First-principles data

compound & system & theory & remark & result \\
\hline
a shorted capacitor of polar (Pca21) Hf0.5Zr0.5O2 (001) between Ti-ended TiN(111) electrodes & 8 cation planes thick, ordered alloy, rock-salt TiN strained to fit the film, abrupt single-domain model, polarization counted from cubic fluorite, with Al in place of the metal of the electrode's first plane at its top interface, polarized away from the top interface, planes counted from the interface that the polarization points away from & r2SCAN+rVV10 & not checked against measurements; the film became distorted at an interface & mean Bader charge per cation in cation plane 1 2.33 e; mean Bader charge per cation in cation plane 2 2.67 e; mean Bader charge per cation in cation plane 3 2.67 e; mean Bader charge per cation in cation plane 4 2.67 e; mean Bader charge per cation in cation plane 5 2.67 e; mean Bader charge per cation in cation plane 6 2.63 e \\
otherwise bare GaN(10-10) & reaction CH3* + H* → CH4(g) (recombinative desorption) at two bonded surface atoms (In-CH3 and N-H), A = 1.32 nm² per surface cell & transition-state theory on RPBE//r2SCAN+rVV10 & r2SCAN+rVV10 missed its lab check on barriers & log10(k/s⁻¹) at 700 °C 0.0; log10(k/s⁻¹) at 900 °C 2.2; log10(k/s⁻¹) at 1100 °C 3.8 \\